Simulation summary

crystal & symmetry & case & functional & atomic shift from the bulk-truncated position perpendicular to the vicinal plane (positive toward the vacuum) [Å] & mean bond-length relaxation (d − d_bulk)/d_bulk [%] & centre of gravity of the occupied d states referenced to the Fermi energy [eV] \\
\hline
wolfram (W) & Im-3m & kink in the step along [-111] on the (211) surface, 13-fold coordinated W site (neighbors within 3.28 Å) on vicinal (15 5 8) with 10.7 Å wide terraces and a kink–kink distance of 8.2 Å, no reconstruction & GGA-PBEsol & 0.01 & -0.8 & -3.11 \\